[rev-vdW-DF2] DyBiSe3 (space group R3m, rhombohedral): density = 7.10 g/cm³, energy above competing phases = 43 meV/atom
[OFR2] Zr4N5 (space group C2/m, monoclinic): density = 6.12 g/cm³, states at Fermi level = 0.21 per eV per atom
[r²SCAN+rVV10] gadolinium dichloride (space group P6_3/mmc, hexagonal): density = 4.87 g/cm³, energy above competing phases = -15 meV/atom, cohesive energy = 4.73 eV/atom
[PBEsol] Zr3GaC2 (space group P63/mmc): density = 6.62 g/cm³, energy above competing phases = -6 meV/atom, states at Fermi level = 0.28 per eV per atom